Calculated properties

crystal & system & theory & remark & log10 of the uptake rate on Ru(0001) over that on SiO2 (250 °C) \\
\hline
bare Ru(0001) as against amorphous SiO$_{2}$ with 4.1 × 10¹⁴ OH/cm² & initial uptake of (ethylcyclopentadienyl)(pyrrolyl)ruthenium after the inhibitor bis(dimethylamino)dimethylsilane (100 Pa; a layer with a one-molecule gap in each cell wherever it stays), precursor pressure of 10 Pa & transition-state theory on rev-vdW-DF2//r2SCAN+rVV10 (no better than guessing on published processes) & this method missed its lab check on sticking probabilities; first steps on ideal surfaces, not a film's selectivity; one patch of a glass that a learned potential made; the slab has a lower form; this approach missed its lab check on selectivity; uptake on Ru(0001) is rough; uptake on SiO2 is rough & 6.1 \\